1. F (I4/m, tetragonal), at 0.5 GPa: PBEsol+D3(BJ) softest optical mode frequency at q = 0 (negative if unstable) 19.20 cm^-1
2. Li3OI (Pm-3m): OFR2 volume 13.6 Å^3/atom
3. LuCo2Ge2 (I4/mmm, tetragonal), +3% uniaxial strain along [001], other dimensions held: hybrid DFT (HSE06) (remark: without LO-TO splitting) highest phonon wavenumber at q = 0 (without LO–TO splitting) 315 cm^-1
4. Al3B3As4Sb2 (P3m1, trigonal), -1.5% biaxial strain in the (0001) plane: DFT (r2SCAN) unit cell dimension a 3.753 angstrom, cell length c 19.19 angstrom, mass density 4.656 g cm⁻³, average nearest-neighbor distance ⟨dNN⟩ 2.276 angstrom, d_min(Sb–first shell) 2.274 angstrom, maximum distance from Sb to its first-shell neighbors 2.513 angstrom
5. MgGa2PbN4 (I-42m, tetragonal), on the lattice of MgGa2SnN4: DFT (PBEsol) softest optical mode frequency at q = 0 (negative if unstable) 134.9 cm^-1
6. Ca2AgAlTe4 (I-42m, tetragonal): DFT (LDA) (remark: doubtful) direction-averaged hole mass mh (harmonic mean) 1.450 m0
7. MgZnTe2 (P-4m2, tetragonal): PET-MAD-S 1.6 (machine-learned potential) average lattice thermal conductivity at 300 K 14.79 W/m·K, in-plane (⊥ c) lattice thermal conductivity at 300 K 15.68 W/m·K, c-axis component of the lattice thermal conductivity tensor at 300 K 13.02 W/m·K, average κL at 300 K (isotopically pure) 15.46 W/m·K
8. CO2 (R-3c, rhombohedral): B3LYP calculated energy gap 8.67 eV
9. AlB5N6 (R3, rhombohedral): DFT (PBEsol) bulk elastic modulus 335 GPa
10. CdSe (Fm-3m), +1% biaxial strain in the (001) plane: MS-B86bl D(E) averaged from about 0.2 eV below to about 0.2 eV above EF 0.264 states/eV per atom, average band velocity magnitude at EF 3.496 10⁵ m/s, strain energy Es 1.263 meV/atom, mean in-plane stress σ∥ (positive = tensile) 1.073 GPa
11. RbMgP3O6 (R3, rhombohedral): DFT (LDA) calculated energy gap 4.01 eV
12. gamma-MoC (P-6m2, hexagonal): DFT (r2SCAN) unit cell dimension a 2.915 angstrom, cell length c 2.821 angstrom, mass density 8.637 g cm⁻³, average nearest-neighbor distance ⟨dNN⟩ 2.196 angstrom, average distance from C to its 6 nearest neighbors 2.196 angstrom; vs experiment: a = 2.904, c = 2.815 Å (simple hexagonal), density 8.65 g/cm³ (γ, hexagonal)